Simulation summary

According to scalar-relativistic LDA, an isolated pair of neutral V and Au atoms (lowest electronic state found, relative to the separate atoms) (remark: not checked against measurements) has a pair potential V(r) at r = 2.2 Å of -3.145 eV. At the scalar-relativistic PBE0 level, a neutral Co atom interacting with a neutral Cs atom in vacuum (most stable electronic state found, E = 0 for the dissociated atoms) (remark: not checked against measurements) shows a pair potential V(r) at r = 1.3 Å of 37.57 eV, a pair potential V(r) at r = 1.4 Å of 23.88 eV, a pair potential V(r) at r = 1.5 Å of 15.15 eV, a pair potential V(r) at r = 1.6 Å of 9.613 eV, a pair potential V(r) at r = 1.8 Å of 3.787 eV and a pair potential V(r) at r = 2 Å of 1.332 eV.